First-principles data

* Ti4NbW3Cu4 (space group Pmm2): HSE12s (remark: doubtful: it includes the strain energy of another functional's geometry) energy relative to the I4mm order 1.862 meV/atom
* Sc₄In₃N₇ (space group No. 139), I4/mmm ordered phase, 19% dissimilar pairs: PET-OMat-S+D3(BJ) (machine-learned potential) energy relative to the I4mm order -17.19 meV/atom
* W₂IrRh₃Al₂ (space group No. 65): OFR2 (remark: doubtful: it includes the strain energy of another functional's geometry) energy relative to the I4mm order 0.047 meV/atom
* HfZrTi₂As₂ (space group No. 63): AM05 (remark: doubtful: it includes the strain energy of another functional's geometry) energy relative to the I4mm order -0.586 meV/atom
* VWMoPd (space group No. 129): AM05 (remark: doubtful: it includes the strain energy of another functional's geometry) energy relative to the I4mm order 40.88 meV/atom
* SrLaVO₄ (space group No. 65): OFR2 (remark: doubtful: it includes the strain energy of another functional's geometry) energy relative to the I4mm order 5.846 meV/atom
* KRb₃Li₄Te₄ (space group No. 38): HISS (remark: doubtful: it includes the strain energy of another functional's geometry) energy relative to the I4mm order -0.001 meV/atom
* K₄Ca₄AsP₃ (space group No. 25): BEEF-vdW (remark: doubtful: it includes the strain energy of another functional's geometry) energy relative to the I4mm order 0.123 meV/atom
* Zr₄Si₄Te₂SeS (space group No. 39): DFT (r2SCAN) (remark: doubtful: it includes the strain energy of another functional's geometry) energy relative to the I4mm order 6.951 meV/atom
* CaPd5AlGa (space group Cmmm): MS2 (remark: doubtful: it includes the strain energy of another functional's geometry) energy relative to the I4mm order 0.252 meV/atom
* Rb₂I₃BrF₂ (space group No. 63), Amm2 ordered phase, 50% dissimilar pairs: hybrid DFT (HSE06) energy relative to the I4mm order -2.422 meV/atom